Calculated properties

Crystal  System  Functional  Remark  Shortest Zn–O bond [Å]  Longest Zn–O bond [Å]
(0001)-oriented wurtzite-phase ZnO, surface-hydroxylated to 5.6 bridging OH groups/nm²  surface Zn atom (bonded to 4 O; 1.3 Å below the adsorbate-free surface's top heavy atom; one of 2 alike) beside intact adsorbed H2O, θ = 0.92 nm⁻²  r2SCAN+rVV10  the slab has an unscreened polarization field; a bond of the surface opens  1.97  2.03